CaPuN2 (R-3m) | r2SCAN meta-GGA | first-neighbor distance r(Pu–N) 2.38 Å | first-neighbor distance r(Ca–N) 2.58 Å
tetragonal Sr4PtAsO (I4mm, #107) | r2SCAN+rVV10 | absorption cross section per particle volume (C_abs/V) for a small sphere immersed in water, 400 to 700 nm 11 μm²/μm³ | absorption cross section per particle volume (C_abs/V) for a small sphere immersed in water, 700 to 1350 nm 7.0 μm²/μm³
monoclinic CaCu3Mn2Ru2O12 (C2/m, #12) | r2SCAN+U | volume per atom 10.1 Å³/atom
La5Ga2Te2 (Cmce) | r2SCAN+rVV10 | magnetization M 0.33 μB per atom
monoclinic Rb2BiScTe4 (P2/m, #10) | r2SCAN+rVV10 | formation energy per atom -1.09 eV per atom
orthorhombic La3YSe4 (Cmmm, #65) | r2SCAN+rVV10 | color coordinate L* 63 | CIELAB a* 3 | b* coordinate in CIELAB colour space 25 | C* (CIELAB color) 25
CuP4S3Br (P-1) | r2SCAN+rVV10 | ΔE_hull 0.0 meV atom⁻¹ | cohesive energy per atom 3.48 eV per atom | ρ_calc 2.87 g/cm^3
orthorhombic CdSnSbAs (I212121, #24) | r2SCAN+rVV10 | imaginary part of the interband dielectric function at 0.5 eV 3.4 | imaginary part of the interband dielectric function at 0.75 eV 3.6 | imaginary part of the interband dielectric function at 1 eV 4.3 | imaginary part of the interband dielectric function at 1.25 eV 7.2 | imaginary part of the interband dielectric function at 1.5 eV 14 | imaginary part of the interband dielectric function at 2 eV 11